## RuAsSe (P21/c), (001) surface, 14.1 Å film
TASK results
remark: doubtful
work function: 4.67 eV

## Mg6Pt2Ag (P-3m1), (10-11) surface, 7.2 Å film
HSE06 results
work function: 3.48 eV

## SnTi5, thin (100)-oriented layer, t ≈ 8 Å, outermost Ti atoms replaced with Nb
r2SCAN results
work function: 4.52 eV

## Ru4Ni3, (100) film, about 8 Å thick ({221} on the underlying cubic axes)
PBEsol results
work function: 4.73 eV

## rhombohedral Mo3W4 (#160), (11-20) slab, 6.7 Å thick
r2SCAN results
work function: 4.79 eV

## orthorhombic BiAlO4 (#65), (100) slab, 9.7 Å thick
HSE06 results
remark: doubtful
work function: 7.58 eV

## trigonal Bi2TiHf3P2 (#156), (11-20) slab, 9.4 Å thick
LDA results
work function: 4.21 eV

## Zr3Se, thin (110)-oriented layer, t ≈ 8 Å, outermost Zr atoms replaced with Ti
HSE06 results
remark: doubtful
work function: 3.16 eV